{"formula": "a-InGaZnO₄ at a low density of 5.24 g/cm³", "case": "In atom (bonded to 6 O; 2.59 Å from the defect) at an O vacancy holding two H (charge +2; as one H on metal and a hydroxyl; the missing O was bonded to 2 Ga and 2 Zn; nearest metals Ga at 1.8 Å, Ga at 1.9 Å, Zn at 2.6 Å, Zn at 3.4 Å and Zn at 3.6 Å)", "xc": "DFT (r2SCAN)", "remark": "such values missed their lab check, which had only other elements; a learned potential made the glass; includes a lasting rearrangement of the glass; the sign means little, as η is near 1", "indium-115 quadrupolar coupling C_Q [MHz]": 137, "electric-field-gradient (EFG) asymmetry η": 0.96}
{"formula": "amorphous phase of In-Ga-Zn-O with 4:2:3 cation stoichiometry", "case": "In atom (bonded to 6 O; 3.50 Å from the defect) at interstitial H (charge -1; as a hydroxyl; nearest metals Ga at 2.3 Å, Zn at 2.5 Å, Zn at 2.5 Å, Zn at 2.5 Å and Ga at 2.6 Å)", "xc": "HSE06 on r²SCAN geometries", "remark": "such values missed their lab check, which had only other elements; a learned potential made the glass; it may ionize in a larger cell; metals trap two of the electrons, and in HSE06 such forms are almost never as stable as charge +1", "indium-115 quadrupolar coupling C_Q [MHz]": -231}
{"formula": "amorphous In-Ga-Zn oxide (In:Ga:Zn = 2:1:1)", "case": "In atom (bonded to 5 O and 1 H; to 5 O without the defect; 1.95 Å from the defect) at an O vacancy holding one H (charge -1; as H on metal; the missing O was bonded to 1 In and 2 Ga; nearest metals Ga at 1.9 Å, In at 2.0 Å, Ga at 2.7 Å, Zn at 3.1 Å and Zn at 3.3 Å)", "xc": "LAK on r²SCAN geometries", "remark": "such values missed their lab check, which had only other elements; a learned potential made the glass; it may ionize in a larger cell; metals trap two of the electrons, and in HSE06 such forms are almost never as stable as charge +1", "indium-115 quadrupolar coupling C_Q [MHz]": 151}
{"formula": "a-In-Zn-O (cation ratio In:Zn = 1:1)", "case": "In atom (bonded to 5 O; 3.47 Å from the defect) at an O vacancy (charge +2; the missing O was bonded to 2 In and 2 Zn; nearest metals Zn at 2.3 Å, In at 2.5 Å, In at 2.7 Å, Zn at 3.1 Å and Zn at 3.2 Å)", "xc": "HSE06 on r²SCAN geometries", "remark": "such values missed their lab check, which had only other elements; a learned potential made the glass", "indium-115 quadrupolar coupling C_Q [MHz]": -328}
{"formula": "amorphous phase of In-Ga-Zn-O with 5:1:3 cation stoichiometry", "case": "In atom (bonded to 6 O; 3.35 Å from the defect) at interstitial H (charge +1; as a hydroxyl; nearest metals Zn at 2.4 Å, In at 2.6 Å, Ga at 2.6 Å, In at 2.8 Å and In at 3.1 Å)", "xc": "LAK on r²SCAN geometries", "remark": "such values missed their lab check, which had only other elements; a learned potential made the glass", "indium-115 quadrupolar coupling C_Q [MHz]": -177}
{"formula": "amorphous phase of In-Ga-Zn-O with 2:1:2 cation stoichiometry", "case": "In atom (bonded to 4 O; to 5 O without the defect; 3.00 Å from the defect) at an O vacancy (charge +2; the missing O was bonded to 1 In, 1 Ga and 1 Zn; nearest metals Zn at 2.3 Å, Ga at 2.7 Å, In at 3.0 Å, In at 3.1 Å and Ga at 3.4 Å)", "xc": "DFT (r2SCAN)", "remark": "such values missed their lab check, which had only other elements; a learned potential made the glass", "indium-115 quadrupolar coupling C_Q [MHz]": -315, "electric-field-gradient (EFG) asymmetry η": 0.27}
{"formula": "amorphous phase of In-Ga-Zn-O with 3:1:2 cation stoichiometry", "case": "In atom (bonded to 5 O at 2.07 to 2.26 Å), pristine, quenched model 2", "xc": "LAK on r²SCAN geometries", "remark": "such values missed their lab check, which had only other elements; a learned potential made the glass", "indium-115 quadrupolar coupling C_Q [MHz]": 227}
{"formula": "a-In-Ga-O (cation ratio In:Ga = 1:1)", "case": "In atom (bonded to 6 O; to 5 O without the defect; 3.60 Å from the defect) at interstitial H (charge -1; as H on metal; nearest metals Ga at 1.7 Å, In at 2.0 Å, In at 2.7 Å, Ga at 3.0 Å and In at 3.6 Å)", "xc": "LAK on r²SCAN geometries", "remark": "such values missed their lab check, which had only other elements; a learned potential made the glass; usually not the lowest form at this charge", "indium-115 quadrupolar coupling C_Q [MHz]": 220}
{"formula": "a-In-Ga-O (cation ratio In:Ga = 3:1)", "case": "In atom (bonded to 5 O; 3.52 Å from the defect) at an O vacancy holding two H (charge +2; as one H on metal and a hydroxyl; the missing O was bonded to 3 In; nearest metals In at 1.8 Å, In at 2.2 Å, In at 2.3 Å, In at 3.7 Å and In at 3.7 Å)", "xc": "DFT (r2SCAN)", "remark": "such values missed their lab check, which had only other elements; a learned potential made the glass", "indium-115 quadrupolar coupling C_Q [MHz]": -276, "electric-field-gradient (EFG) asymmetry η": 0.21}
{"formula": "amorphous phase of In-Ga-Zn-O with 10:1:1 cation stoichiometry", "case": "In atom (bonded to 6 O at 2.08 to 2.32 Å), pristine, quenched model 2", "xc": "HSE06 on r²SCAN geometries", "remark": "such values missed their lab check, which had only other elements; a learned potential made the glass", "indium-115 quadrupolar coupling C_Q [MHz]": 263}